Calculated properties

When HfSn2S2Te2Se2 in C2/m is calculated with vdW-DF3-opt1, the density of states within about 0.2 eV of the Fermi level is 0.268 states/eV per atom.